First-principles data

When a Hf atom (bonded to 4 Cl, and to 3 Al of the surface) of intact adsorbed HfCl4 on bare Al(111) (coverage 0.91 per nm²) is calculated with r2SCAN+rVV10, the minimum Hf–Cl bond length is 2.35 Å, the longest Hf–Cl bond length is 2.55 Å, the shortest Hf–Al bond length to the surface is 2.91 Å, the maximum Hf–Al bond distance to the substrate is 3.23 Å and the height relative to the topmost heavy atom of the surface before adsorption is 2.5 Å.
When a Hf atom (bonded to 4 Cl, and to 2 O of the surface) of intact adsorbed HfCl4 on amorphous SiO$_2$ surface at a coverage of 4.1 Si-CH$_3$ groups per nm² (adsorbed at a surface density of 0.69 × 10¹⁴ per cm²) is calculated with r2SCAN+rVV10 (remark: one small patch, and a learned potential made the glass; at best metastable, as a reacted form is lower), the minimum Hf–Cl bond length is 2.32 Å, the longest Hf–Cl bond length is 2.40 Å, the shortest Hf–O bond length to the surface is 2.35 Å, the maximum Hf–O bond distance to the substrate is 2.40 Å and the height relative to the topmost heavy atom of the surface before adsorption is 0.5 Å.
We ran r2SCAN+rVV10 on a Hf atom (in Cl2Hf; bonded to 2 Cl, and to 2 O of the surface) of the adsorbed product of the step O-H* + O-HfCl3* → (O)2HfCl2* + HCl (earlier: HfCl4 binds at O-H and loses Cl as HCl) on amorphous InGaZnO$_4$ surface at a coverage of 6.9 OH per nm² (adsorbed at a surface density of 0.86 × 10¹⁴ per cm²) (remark: one small patch, and a learned potential made the glass; the surface is metastable, as it has a lower form; the product may have lower forms) and found that its minimum Hf–Cl bond length is 2.35 Å, its longest Hf–Cl bond length is 2.37 Å, its shortest Hf–O bond length to the surface is 1.86 Å, its maximum Hf–O bond distance to the substrate is 1.93 Å and its height relative to the topmost heavy atom of the surface before adsorption is 1.1 Å.
We ran r2SCAN+rVV10 on a Hf atom (in Cl3Hf; bonded to 3 Cl, and to 2 O and Mo of the surface) of the adsorbed product of the step HfCl4 → HfCl3* + Cl* on 0.5 ML O(3-fold hollow)/Mo(110)-(2×1) (adsorbed at a surface density of 0.89 × 10¹⁴ per cm²) (remark: the product may have lower forms) and found that its minimum Hf–Cl bond length is 2.33 Å, its longest Hf–Cl bond length is 2.62 Å, its shortest Hf–O bond length to the surface is 1.96 Å, its maximum Hf–O bond distance to the substrate is 2.03 Å, its adsorbate–surface Hf–Mo bond length is 3.28 Å and its height relative to the topmost heavy atom of the surface before adsorption is 1.4 Å.
We ran r2SCAN+rVV10 on a Hf atom (in Cl2Hf; bonded to 2 Cl, and to 3 O of the surface) of the adsorbed product of the step HfCl3* → HfCl2* + Cl* (earlier: HfCl4 dissociates at its bond to Cl) on clean m-HfO$_2$($\bar{1}$11) (adsorbed at a surface density of 0.76 × 10¹⁴ per cm²) (remark: the product may have lower forms) and found that its minimum Hf–Cl bond length is 2.33 Å, its longest Hf–Cl bond length is 2.53 Å, its shortest Hf–O bond length to the surface is 1.91 Å, its maximum Hf–O bond distance to the substrate is 2.16 Å and its height relative to the topmost heavy atom of the surface before adsorption is 1.1 Å.
When a Hf atom (bonded to 4 Cl, and to 2 F of the surface) of intact adsorbed HfCl4 on AlN(10-10), with one F on each top Al and one H on each top N (adsorbed at a surface density of 1.08 × 10¹⁴ per cm²) is calculated with r2SCAN+rVV10, the minimum Hf–Cl bond length is 2.30 Å, the longest Hf–Cl bond length is 2.42 Å, the adsorbate–surface Hf–F bond length is 2.31 Å and the height relative to the topmost heavy atom of the surface before adsorption is 1.9 Å.
When a Hf atom (in Cl3Hf; bonded to 3 Cl, and to 2 O of the surface) of the adsorbed product of the step O-H* + HfCl4 → O-HfCl3* + HCl on hydroxylated bixbyite In$_2$O$_3$(111) substrate with 3.4 × 10¹⁴ bridging OH groups/cm² (adsorbed at a surface density of 0.56 × 10¹⁴ per cm²) is calculated with r2SCAN+rVV10 (remark: the product may have lower forms), the minimum Hf–Cl bond length is 2.35 Å, the longest Hf–Cl bond length is 2.43 Å, the shortest Hf–O bond length to the surface is 1.93 Å, the maximum Hf–O bond distance to the substrate is 2.13 Å and the height relative to the topmost heavy atom of the surface before adsorption is 1.6 Å.
When a Hf atom (in Cl3Hf; bonded to 3 Cl, and to N of the surface) of the adsorbed product of the step HfCl4 → HfCl3* + Cl* on pristine TiN (100) facet (adsorbed at a surface density of 0.86 × 10¹⁴ per cm²) is calculated with r2SCAN+rVV10 (remark: the program warned about the relaxation's electronic state; the product may have lower forms), the minimum Hf–Cl bond length is 2.36 Å, the longest Hf–Cl bond length is 2.39 Å, the adsorbate–surface Hf–N bond length is 2.02 Å and the height relative to the topmost heavy atom of the surface before adsorption is 2.1 Å.
We ran r2SCAN+rVV10 on a Hf atom (in Cl3Hf; bonded to 3 Cl, and to O of the surface) of the adsorbed product of the step O-H* + HfCl4 → O-HfCl3* + HCl on (100) surface of Si$_{0.5}$Ge$_{0.5}$ with each dimer capped by OH at silicon and H at germanium, the groups alternating sides along the row (adsorbed at a surface density of 0.82 × 10¹⁴ per cm²) (remark: one random arrangement of the alloy; the product may have lower forms) and found that its minimum Hf–Cl bond length is 2.31 Å, its longest Hf–Cl bond length is 2.33 Å, its adsorbate–surface Hf–O bond length is 1.88 Å and its height relative to the topmost heavy atom of the surface before adsorption is 1.6 Å.